Simulation summary

alpha-cristobalite SiO2 (101) surface carrying 4.9 × 10¹⁴ single silanols/cm², band of the C-C stretch of CH bonded to two C and Hf (mixed with the bend of CH bonded to two C and Hf; C-C stretch of CH3 bonded to C; the 3rd highest in wavenumber of 3 such; 2 modes per cell) at the reacting site after the step O-H* + Hf(MeCp)2Me(OMe) → O-Hf(MeCp)2Me* + MeOH, A_cell = 1.6 nm² | DFT (PBEsol) (remark: such values missed their lab check in r2SCAN+rVV10; the product may have lower forms) | mean harmonic wavenumber weighted by IR intensity: 1254 cm^-1
reaction Ir(EtCp)(cod)* → Ir(EtCp)* + cod* on Ir(111) precovered with 3.7 NH per nm², 1.61 nm² cell, cod: 1,5-cyclooctadiene | harmonic transition-state theory on rev-vdW-DF2 (remark: this method missed its lab check on clean surfaces' barriers; the layer has a lower arrangement that the search missed; the search may have missed a lower arrangement of the layer; only an estimate, as no saddle converged; may be too fast, as any rise to the separated fragments isn't counted; DFT didn't follow the whole path) | lg(k_fwd/s⁻¹) at 200 °C: -8.1 | lg(k_fwd/s⁻¹) at 300 °C: -4.4 | lg(k_fwd/s⁻¹) at 400 °C: -1.7 | log10 of the reactive uptake coefficient at 300 °C, excluding site blocking by the layer: -13.3
initially clean Ru(10-10) after adsorption of 17.4 S atoms per nm², removal of one surface atom as Ru(g), A = 0.92 nm² per surface cell | RPBE//r2SCAN+rVV10 (remark: not checked against measurements; a rebuilt layer, which a real surface needn't reach; an upper bound; r2SCAN+rVV10's magnetism here may be an artefact) | removal energy at the easiest site found, with any ligands taken from the surface: 6.14 eV
product complex for the gas-phase ligand-exchange reaction WH3Cl3 + SiH4 → WH4Cl2 + SiH3Cl, multiplicity: singlet | ωB97X-D3(BJ) | S_rel (298 K, 1 bar, separated reactants as zero): -128.4 J/(mol K) | Hirshfeld partial charge summed over the first reactant's atoms: -0.12 e
Cu(111) surface, no adsorbates or surface termination groups, reaction Ni(CO)4 → Ni(CO)3* + CO* (dissociative adsorption), lateral cell area of 0.88 nm² | r2SCAN+rVV10 | Bader charge of the reacting Ni atom at the transition state: 0.47 e | Bader charge of the reacting C atom at the transition state: 0.81 e
W2N (I41/amd), Mn migration by the interstitial mechanism | optB86b-vdW on r2SCAN geometries (remark: not checked against measurements; the host's order may not be its lowest) | activation energy for migration in three dimensions: 1.04 eV | solution energy at the highest saddle point, relative to bulk Mn: 5.48 eV
Si vacancy near the Al2O3/4H-SiC(0001) interface, 0.8 Å into 4H-SiC from interface 1, the Si face (0001) against Al2O3, site bonded to 3 C + 1 O | HSE06 hybrid DFT (remark: one site in one model; a broken-symmetry spin state) | M_tot (spin) for charge state -1: 1 μ_B | shortest distance between neighboring atoms across the vacancy, O-C, charge state -1: 3.17 Å | largest atomic Hirshfeld spin population, on C, charge state -1: 0.58 μ_B
V_O in amorphous In-Ga-Sn-O (In:Ga:Sn = 4:1:1 at. ratio) | HISS (remark: a learned potential made the glass; leaves out levels buried in the valence band; some of its traps are shallow in r2SCAN, and may ionise in a larger cell) | SD over sites of the filled KS defect level, q = 0: 0.50 eV
Si2N2O glass, reaction Si-O + CH3OH → Si-OCH3 + H-O of one molecule with one Si-O bond, scission of a representative 1.64 Å bond, with 1 O and 3 N around the attacked silicon and 2 Si subtending 114° at the leaving oxygen | r2SCAN+rVV10 (remark: a learned potential made the glass; other bonds change too) | ZPE correction to the energy of the unreacted molecule next to the bond (relative to the free gas and bare glass): 0.17 eV
Zn-substituted 4H-SiC (P63mc, dopant concentration 7.6×10²⁰ cm⁻³, 1.56% of Si positions), dopants: neutral and periodic, site: hexagonal, neighbors: 4 C, lattice: undoped r2SCAN, site symmetry: 3m, SOC: off | TASK on r2SCAN geometries (remark: not checked against measurements; another form is close in energy, and other methods may prefer it) | supercell magnetic moment per dopant atom: 1.98 μ_B | magnetic moment of the zinc atom: 0.17 μ_B | moment carried by the atoms neighbouring zinc: 0.65 μ_B
rhombohedral Sb2Te3 (R-3m), Rh on Sb's site | r2SCAN+rVV10 with HSE06 band edges (remark: this method missed its lab check) | single stable charge state of the dopant: 0.00 e
solid Pd(C11H21N2)2 (C11H21N2 has SMILES CC(=CC(C)=NC(C)C)[N-]C(C)C), molecular crystal, sp. gr. P-1, Z(primitive) = 2 | rev-vdW-DF2 | mean bond length ⟨d(Pd–N)⟩: 2.052 Å | min. intermol. H-H dist.: 2.19 Å | closest approach of carbon and hydrogen atoms in different molecules: 2.80 Å | min. intermol. C-C dist.: 3.59 Å
rock-salt ZrN (Fm-3m), vacancy-assisted diffusion of substitutional Pd on Zr sites, path: the lowest for long-range travel | r2SCAN meta-GGA (remark: a rival form or path lies close; not checked against measurements) | migration volume (positive if pressure raises the barrier): 3.9 Å³ | biaxial strain sensitivity of the activation energy for migration, (001) plane, tension positive, signed minimum over orientations: -140 meV/% | highest slope of migration energy vs. tensile biaxial strain in the (001) plane among hop orientations: -79 meV/% | min. dE_m/dε over orientations (uniaxial stress ∥ [100], tensile ε > 0): -58 meV/% | max. dE_m/dε over orientations (uniaxial stress ∥ [100], tensile ε > 0): -10 meV/%
α-Al2O3 (R-3c), interstitial W, net spin 0 μB at charge +4 and 1 μB at charge +3 | r2SCAN meta-GGA (remark: the same atoms are lower as another defect; one charge is never the lowest (negative U); the spin is unsure; it has rearranged away from the named sites; such energies were too low in their lab check) | vertical emission energy for radiative electron capture at charge state +4: 3.57 eV | vertical photoionization energy for electron emission from charge state +3: 5.82 eV | vertical emission energy for recombination of a valence band hole with the defect in charge state +3: 1.33 eV | vertical optical transition energy for hole ionization at q = +4: 3.58 eV
amorphous Ga2O3, O atom (bonded to 3 Ga at 1.86 to 1.97 Å), defect-free, quenched sample 8 | HSE06 on r2SCAN geometries (remark: such values missed their lab check; a learned potential made the glass) | ¹⁷O quadrupole coupling C_Q (eQV_zz/h): 5.91 MHz
amorphous SiO2 on amorphous InGaZnO4 (model 2), O atom (bonded to 1 H at 0.97 Å, 1 Ga at 1.99 Å, 1 Zn at 2.17 Å and 1 In at 2.20 Å; bonded to the added H; 3.2 Å into the amorphous InGaZnO4 from the interface) at Cu on Ga's site with added H (charge 0; spin moment 1 μB; 3.6 Å into the amorphous InGaZnO4 from the interface) in a stack | HSE06 ΔSCF (remark: atoms' shifts narrowly missed their lab check; one small model of the interface; the mean of any spin-split line; a lower structure may be missing) | ΔEB(O 1s) relative to the same atom in the defect-free system: 2.20 eV
GaN(10-10), with one F on each top Ga and one H on each top N, Si atom (in C3H9Si; bonded to 3 C, and to F of the surface) of reacted SiMe3Cl (split into C3H9FSi (with F from the slab, with no bond to the surface) and Cl (on Ga)), surface coverage 1.01 nm⁻² | PBEsol ΔSCF on r2SCAN+rVV10 geometries (remark: not checked against measurements; other products may be lower) | Si 2p3/2 XPS chemical shift vs. Si bonded to 3 C and one Cl in gas-phase TMCS: 0.01 eV
β-phase Si3N4(10-10) with 4.5 nm⁻² NH2 and 4.5 nm⁻² NH, with 4.5 nm⁻² NH2 exchanged for Br, A = 1.32 nm² per surface cell | rev-vdW-DF2//r2SCAN+rVV10 | modification-induced vacuum level shift, measured against the potential deep inside the slab: 1.58 eV
amorphous ternary oxide containing indium and zinc in a mole ratio of 1 to 1, Zn atom (bonded to 4 O; 2.45 Å from the defect) at interstitial H (charge +1; as a hydroxyl; nearest metals Zn at 2.5 Å, Zn at 2.5 Å, Zn at 2.5 Å, In at 2.7 Å and In at 2.8 Å) | HSE06 on r2SCAN geometries (remark: such values missed their lab check; a learned potential made the glass; includes a lasting rearrangement of the glass) | ⁶⁷Zn C_Q: -22.2 MHz
gas-phase dissociative ionization e⁻ + MoO2(NH2)(iPr-amd) → MoO(NH2)(iPr-amd) + O⁺ + 2 e⁻, iPr-amd: N,N'-diisopropylacetamidinato | r2SCAN-D4//ωB97X-D3(BJ) (remark: not checked against measurements) | 0 K thermochemical limit for the reaction: 19.88 eV
isolated F adatom on Pd(100) | r2SCAN+rVV10 (remark: this method missed its lab check on barriers; the slab's magnetism may be an artefact) | Ed (hopping, easiest direction): 0.036 eV
Al(111) (clean surface), ordered monolayer of the amine C12H27N (R-NH2 → RNH2*, R = dodecyl), surface density 3.63 molecules per nm², 1 in each cell | optB88-vdW on rev-vdW-DF2 geometries (remark: this kind of calculation missed its lab check; such changes were mostly too negative; noisy by about 0.05 eV; a thicker slab binds a little more weakly) | ΔΦ: -2.37 eV
the reaction N2O* → N2* + O* on Rh(111) precovered with 1.9 acac per nm², 1.57 nm² cell, acac: acetylacetonate | rev-vdW-DF2 (remark: this method missed its lab check on clean surfaces' barriers; the clean surface's cell may differ in width) | transition-state energy relative to that on the clean surface, both referenced to the gas phase: -0.15 eV
InP, Si–vacancy defect pair (Si_In–Vac_In), lowest-energy configuration for each charge state | HSE06 hybrid DFT | lowest principal value of the elastic dipole tensor for q = -2, EF = E_VBM (positive = expansive): -17.2 eV | elastic dipole tensor, middle principal component, q = -2, EF at VBM, positive if the defect expands the lattice: -16.5 eV | highest elastic dipole principal value for the defect with charge -2, Fermi level at the top of the valence band (expansion positive): -13.7 eV
reaction Al(CH3)2Cl* → Al(CH3)Cl* + CH3* on Al-terminated Al3Ta(110) whose surface already holds 3.6 N(CH3)2 per nm², lateral cell area: 1.4 nm² | RPBE//rev-vdW-DF2 (remark: the layer rearranges into a higher form than its reference, and a lower one may exist; the reactant is unbound in this method, so this means little) | energy barrier for the surface reaction from the adsorbed initial state: 0.51 eV
t-HfO2:Er (P42/nmc) with 6.25% Er on the cation sublattice and 1.56% charge-compensating V_O on the O sublattice, Hf30Er2O63 SQS supercell, one configuration, matched to the polar phase's (001) plane at 0% biaxial strain, own lowest-energy orientation | r2SCAN meta-GGA (remark: the same calculation in r2SCAN+rVV10 missed its lab check; the tetragonal cell is distorted, and is tetragonal only on average) | energy relative to the polar orthorhombic Pca2_1 film: 46.7 meV per formula unit
amorphous InGaZnO4 with 6.9 OH per nm², band of the bend of OH bonded to Ga and Ti (the lower in wavenumber of 2 such; one mode per cell) at the reacting site after the step O-H* + TiCl4 → O-TiCl3* + HCl, 1.2 nm² cell | r2SCAN+rVV10 (remark: not checked against measurements; one small patch, and a learned potential made the glass; the product may have lower forms) | out-of-plane IR intensity per cell: 9.9 km/mol
the transition state of the gas-phase protolysis InF3 + CH3C(O)OH → In(CH3C(O)O)F2 + HF, singlet path | ωB97X-D3(BJ) | d(In–F) of the breaking bond: 2.30 Å | breaking-bond In-F MBO: 0.28 | d(H–O) of the breaking bond: 1.62 Å | breaking-bond H-O MBO: 0.08 | forming In–O bond length: 2.11 Å | Mayer bond order of the developing indium–oxygen bond: 0.83
adsorbed TiCl4 on the aluminum-terminated (110) surface of Al3Ti already bearing 5.7 C2H5 per square nanometer, lateral cell area: 1.4 nm² | rev-vdW-DF2 | length of the longest Ti-Cl bond within the adsorbed species: 2.19 Å
amorphous ternary oxide containing indium and zinc in a mole ratio of 5 to 1, Zn atom (bonded to 4 O; 3.72 Å from the defect) at an O vacancy holding one H (charge +1; as H on metal; the missing O was bonded to 3 In; nearest metals In at 1.9 Å, In at 2.0 Å, In at 2.1 Å, In at 3.6 Å and In at 3.7 Å) | r2SCAN meta-GGA (remark: such values missed their lab check; a learned potential made the glass) | ⁶⁷Zn C_Q: 18.4 MHz | quadrupolar asymmetry parameter ηQ: 0.88
In-Ga-Zn oxide (amorphous, 3:2:1 metal atomic ratio), H atom (of a hydroxyl; nearest O at 1.021 and 1.60 Å; its O has Ga at 2.05 Å (which has 5 O), In at 2.25 Å (3 O), In at 2.28 Å (6 O)) at interstitial H (charge -1; as a hydroxyl; nearest metals Ga at 2.3 Å, Ga at 2.5 Å, In at 2.6 Å, In at 3.1 Å and In at 3.2 Å) | HSE06 on r2SCAN geometries (remark: such values missed their lab check, which had only other elements; a learned potential made the glass; metals trap two of the electrons, and in HSE06 such forms are almost never as stable as charge +1; includes a lasting rearrangement of the glass) | quadrupolar coupling C_Q(²H): 0.158 MHz | quadrupolar asymmetry parameter ηQ: 0.09
CoSi2 (Fm-3m), Be migration by the vacancy mechanism, on Si's site, paired with a vacancy of Si, rich limits set by the pure elements or spontaneous vacancies, ignoring other compounds | PBEsol on r2SCAN geometries (remark: the same calculation in r2SCAN missed its lab check; an upper bound; diffusion in real samples may be far faster) | activation energy of diffusion with equilibrium vacancies, Co-rich: 3.20 eV | activation energy of diffusion with equilibrium vacancies, Si-rich: 4.07 eV